Calculated properties

crystal & case & theory & remark & result \\
\hline
a-InGaZnO$_4$ & Zn atom (bonded to 4 O; 2.10 Å from the defect) at an O vacancy holding one H (charge +1; as H on metal; the missing O was bonded to 1 In, 1 Ga and 1 Zn; nearest metals Ga at 1.8 Å, Zn at 2.1 Å, In at 2.4 Å, Zn at 3.0 Å and Ga at 3.5 Å) & DFT-r2SCAN & such values missed their lab check; a learned potential made the glass; includes a lasting rearrangement of the glass & quadrupole coupling C_Q of ⁶⁷Zn 20.9 MHz; field-gradient asymmetry η 0.65 \\
amorphous In-Ga-Zn-O (In:Ga:Zn = 1:3:6) & Zn atom (bonded to 4 O; 3.62 Å from the defect) at an O vacancy (charge 0; the missing O was bonded to 1 In and 2 Zn; nearest metals Zn at 1.6 Å, Zn at 1.7 Å, In at 1.9 Å, Zn at 3.0 Å and Zn at 3.0 Å) & HSE06 on r²SCAN geometries & such values missed their lab check; a learned potential made the glass & quadrupole coupling C_Q of ⁶⁷Zn 25.1 MHz \\
amorphous In-Ga-Zn-O (In:Ga:Zn = 4:2:3) & Zn atom (bonded to 4 O; to 5 O without the defect; 3.41 Å from the defect) at an O vacancy (charge +2; the missing O was bonded to 2 In and 1 Zn; nearest metals Zn at 2.0 Å, In at 2.4 Å, In at 2.6 Å, In at 3.1 Å and Zn at 3.1 Å) & HSE06 on r²SCAN geometries & such values missed their lab check; a learned potential made the glass & quadrupole coupling C_Q of ⁶⁷Zn 19.5 MHz \\
amorphous In-Ga-Zn-O (In:Ga:Zn = 2:1:1) & Zn atom (bonded to 4 O at 1.97 to 2.01 Å), defect-free, quenched sample 5 & r²SCAN with semicore states & such values missed their lab check; a learned potential made the glass & quadrupole coupling C_Q of ⁶⁷Zn -10.3 MHz \\
amorphous In-Ga-Zn oxide (In:Ga:Zn = 5:1:3) & Zn atom (bonded to 4 O; 3.95 Å from the defect) at interstitial H (charge -1; as H on metal; nearest metals In at 1.8 Å, Zn at 1.9 Å, In at 2.3 Å, Ga at 2.5 Å and Zn at 3.4 Å) & LAK on r²SCAN geometries & such values missed their lab check; a learned potential made the glass; usually not the lowest form at this charge & quadrupole coupling C_Q of ⁶⁷Zn 17.1 MHz \\
non-crystalline In-Zn oxide of metal composition In:Zn = 1:3 & Zn atom (bonded to 4 O; 3.82 Å from the defect) at interstitial H (charge +1; as a hydroxyl; nearest metals Zn at 2.3 Å, Zn at 2.4 Å, Zn at 2.4 Å, Zn at 2.6 Å and Zn at 2.6 Å) & HSE06 on r²SCAN geometries & such values missed their lab check; a learned potential made the glass; the sign means little, as η is near 1 & quadrupole coupling C_Q of ⁶⁷Zn 18.1 MHz \\
amorphous In-Ga-Zn-O (In:Ga:Zn = 1:1:2) & Zn atom (bonded to 4 O; 3.62 Å from the defect) at an O vacancy holding one H (charge +1; as H on metal; the missing O was bonded to 2 In and 2 Zn; nearest metals Zn at 1.8 Å, In at 2.1 Å, In at 2.3 Å, Zn at 2.5 Å and In at 3.1 Å) & HSE06 on r²SCAN geometries & such values missed their lab check; a learned potential made the glass & quadrupole coupling C_Q of ⁶⁷Zn 25.4 MHz \\
amorphous In-Ga-Zn-O (In:Ga:Zn = 2:1:2) & Zn atom (bonded to 4 O; 3.57 Å from the defect) at interstitial H (charge -1; as H on metal; nearest metals Zn at 1.6 Å, In at 2.0 Å, Zn at 2.8 Å, Zn at 3.5 Å and Zn at 3.6 Å) & HSE06 on r²SCAN geometries & such values missed their lab check; a learned potential made the glass; usually not the lowest form at this charge & quadrupole coupling C_Q of ⁶⁷Zn -19.6 MHz \\